Simulation summary

1. aqueous cleavage of the Si-N bond of Si(SiH3)2(NH2)-NHSiH3 (a cluster model of silicon-rich nitride) by HF with H3O⁺, 3 further explicit waters, etchant at 1 mol/L, its parts already together, associative path: ωB97M-V/SMD//B3LYP-D4 (remark: this method missed its lab check; the change with temperature is unreliable; probably overstates the barrier, as another protonated group would leave first; rough, as its top isn't a saddle; ωB97M-V's Si-N barriers are far below those from measured etch rates) Gibbs energy of activation at 80 °C taken as the largest increase from the reactants or any preceding minimum 20.8 kJ mol⁻¹, per-bond log10 TST rate (rate in s⁻¹) for 1 M preassociated etchant at T = 80 °C 9.8
2. Ge(GeH$_{3}$)F$_{2}$-H + CH3CO3H reaction (Ge–H oxidation in water, Ge cluster model), 3 further explicit waters, etchant at 1 mol/L, multistep oxidation: ωB97M-V/SMD//B3LYP-D4 (remark: this method missed its lab check; the change with temperature is unreliable; probably too high, as this functional overestimates saddles with a long O-O bond; ωB97M-V's barriers for Ge and SiGe are far above those from measured etch rates) Gibbs energy of activation at 80 °C taken as the largest increase from the reactants or any preceding minimum 137.2 kJ mol⁻¹, log10 of the Eyring rate constant per bond (s⁻¹) at 80 °C and 1 M etchant -7.4
3. the aqueous cleavage of the Al-O bond of [AlF2(H2O)3-OH2]⁺ by water, 3 further explicit waters, in pure water, water exchange: ωB97M-V/SMD//B3LYP-D4 (remark: this method missed its lab check; the change with temperature is unreliable; ωB97M-V's barriers on metals are below measured ones) Gibbs energy of activation at 80 °C taken as the largest increase from the reactants or any preceding minimum 38.1 kJ mol⁻¹, log10(k$_{Eyring}$/s⁻¹) per bond at 80 °C in pure water 7.2
4. aqueous cleavage of the Si-Si bond of Si(OH)3-SiH2PH2 (a cluster model of phosphorus-doped silicon) by HF, 3 further explicit waters, etchant at 1 mol/L, associative path: ωB97M-V/SMD//B3LYP-D4 (remark: this method missed its lab check; the change with temperature is unreliable) Gibbs energy of activation at 80 °C taken as the largest increase from the reactants or any preceding minimum 87.3 kJ mol⁻¹, log10 of the Eyring rate constant per bond (s⁻¹) at 80 °C and 1 M etchant 0.0
5. the aqueous cleavage of the Si-H bond of Si(SiH3)3-H (a cluster model of silicon) by water, 4 further explicit waters, in pure water, associative path: ωB97M-V/SMD//B3LYP-D4 (remark: this method missed its lab check; the change with temperature is unreliable) Gibbs energy of activation at 80 °C taken as the largest increase from the reactants or any preceding minimum 138.4 kJ mol⁻¹, log10(k$_{Eyring}$/s⁻¹) per bond at 80 °C in pure water -7.6, Gibbs energy of activation at 160 °C taken as the largest increase from the reactants or any preceding minimum 153.8 kJ mol⁻¹, log10(k$_{Eyring}$/s⁻¹) per bond at 160 °C in pure water -5.6
6. reaction in which H$_{2}$O$_{2}$ in water oxidizes the indium–arsenic bond of the InAs model cluster In(OH)$_{2}$(H$_{2}$O)-AsH$_{2}$, no further explicit waters, etchant at 1 mol/L, multistep oxidation: ωB97M-V/SMD//B3LYP-D4 (remark: this method missed its lab check; the change with temperature is unreliable; B3LYP-D4 and ωB97M-V disagree, so the saddle may be misplaced; probably too high, as this functional overestimates saddles with a long O-O bond; the metal has fewer neighbors than in many solids, so may react far more easily than its film; the metal may hold too few waters; ωB97M-V's barriers on metals are below measured ones) Gibbs energy of activation at 80 °C taken as the largest increase from the reactants or any preceding minimum 134.4 kJ mol⁻¹, log10 of the Eyring rate constant per bond (s⁻¹) at 80 °C and 1 M etchant -7.0
7. Si-N bond breaking in silicon nitride (modeled by the cluster Si(NH$_{2}$)$_{2}$(OH)-N(SiH$_{3}$)$_{2}$) by an aqueous etchant of HF plus HCl, 3 further explicit waters, etchant at 1 mol/L, its parts already together, associative path: ωB97M-V/SMD//B3LYP-D4 (remark: this method missed its lab check; the change with temperature is unreliable; probably overstates the barrier, as another protonated group would leave first; ωB97M-V's Si-N barriers are far below those from measured etch rates) Gibbs energy of activation at 80 °C taken as the largest increase from the reactants or any preceding minimum 60.6 kJ mol⁻¹, per-bond log10 TST rate (rate in s⁻¹) for 1 M preassociated etchant at T = 80 °C 3.9
8. the aqueous cleavage of the Hf-O bond of Hf(OH)3-OHf(OH)3 (a cluster model of HfO2) by HF2⁻, no further explicit waters, etchant at 1 mol/L, a path on which the metal first binds the new group: ωB97M-V/SMD//B3LYP-D4 (remark: this method missed its lab check; the change with temperature is unreliable; a lower path may exist; the metal has fewer neighbors than in many solids, so may react far more easily than its film; the metal may hold too few waters; with so few waters the barrier may be far off; ωB97M-V's barriers on metals are below measured ones; forms with a further bridge, which can be much lower, were left out) Gibbs energy of activation at 80 °C taken as the largest increase from the reactants or any preceding minimum 59.4 kJ mol⁻¹, log10 of the Eyring rate constant per bond (s⁻¹) at 80 °C and 1 M etchant 4.1